{"compound": "InZr6Mg", "space_group": "Fm-3m", "method": "r²SCAN", "enthalpy of formation [eV per atom]": -0.14}